monoclinic HfO2 (space group P21/c), In on Hf's site next to a vacancy of O, charge -3, on the O site with 3 Hf at 2.04 to 2.14 Å, atom: Hf with 6 O at 2.12 to 2.26 Å, 2.0 Å from the defect; DFT (r2SCAN) (remark: the vacancy's electrons may be shared out unevenly); Bader charge of Hf (ground state) 2.06 e; change in the Bader charge of Hf (from the perfect crystal) -0.59 e
monoclinic HfO2(010) between Pt(111) electrodes, Hf atom (bonded to 7 O at 2.08 to 2.22 Å; 1.9 Å from the defect's centre; 5.1 Å into the monoclinic HfO2(010) from the electrode's outer plane) at an O vacancy (4.1 Å into the monoclinic HfO2(010) from the electrode's outer plane) in a stack; DFT (r2SCAN) (remark: one small model of the interface; atoms move off their sites; the defect has rebonded away from its first site); Bader charge of Hf (ground state) 2.73 e; gain of electrons on the atom with a core hole (in the bands within about 1 eV of the Fermi level) 0.23
low-cristobalite SiO2 (101) facet terminated by single silanols at 4.9/nm², Hf atom (in C7H14HfN3; bonded to 3 N and 5 C, and to O of the surface) of the adsorbed product of the step O-Hf(C5H5)(NMe2)2* + N2H4 → O-Hf(C5H5)(NMe2)(NHNH2)* + HNMe2 (earlier: HfCp(NMe2)3 binds at O-H and loses NMe2 as HNMe2), adsorbate coverage of 0.61 per nm²; r2SCAN on r2SCAN+rVV10 geometries (remark: the product may have lower forms); Bader charge of Hf (ground state) 2.37 e; Bader charge of Hf (with the core hole, counting its charge) 2.37 e; adsorbate's gain of Bader electrons with the core hole (which overstates the charge transfer) 0.21
HfZrO4 (HZO) (space group #7), vacancy-Sc pair (VO–ScHf), polar orthorhombic phase, Hf and Zr in alternate (001) planes, charge +1, on the O site with 2 Hf at 2.04 to 2.13 Å and 1 Zr at 2.17 Å, atom: Hf with 6 O at 2.00 to 2.23 Å, 2.4 Å from the defect; DFT (r2SCAN); Bader charge of Hf (ground state) 2.60 e; change in the Bader charge of Hf (from the perfect crystal) -0.06 e